DFT results

## non-crystalline SiO2 with 4.1 surface OH groups per square nanometer, reaction [C2H3O2]* + AlMe3 → Me* + [C2H3O2]AlMe2 (AlMe3 = trimethylaluminium) at a full inhibitor layer of acetic acid (bound by AcOH + OH* → C2H3O2* + H2O; 3.4 per nm²), 1.45 nm² cell
optB88-vdW//r2SCAN+rVV10 results
remark: not checked against measurements; from a constrained structure, not a true saddle; one patch of a glass that a learned potential made; the slab has a lower form
transition-state energy (relative to the separated reactants): -0.10 eV
activation barrier (from the adsorbed state): 1.14 eV

## non-crystalline Si3N4 with 4.3 surface NH2 and 4.3 surface NH per square nanometer, reaction [C2H3O2]* + Hf(MeCp)2Me2 → Me* + [C2H3O2]Hf(MeCp)2Me (Hf(MeCp)2Me2 = dimethylbis(methylcyclopentadienyl)hafnium) at a full inhibitor layer of acetic acid (bound by AcOH + NH2* → C2H3O2* + NH3; 4.3 per nm²), less one molecule per cell,, 1.16 nm² cell
ωB97M-V//r2SCAN+rVV10 results
remark: not checked against measurements; from a constrained structure, not a true saddle; its edge-sharing tetrahedra may be unusually reactive; one patch of a glass that a learned potential made; the slab has a lower form
transition-state energy (relative to the separated reactants): 0.61 eV